compound	space group	functional	remark	mean Fermi velocity [10⁵ m/s]
D022 VNi₃	-	WC	-	2.711
Ca₃Cd	Pm3̄m	PBEsol	doubtful	2.671
RhPtZnSn	Pmmm	r2SCAN	doubtful	9.084
Sr2RhZn	R3m	PBEsol	doubtful	4.078
YZr2Al	P4/mmm	LDA	doubtful	2.264
IrNi₃	Pm3̄m	PBEsol	doubtful	2.410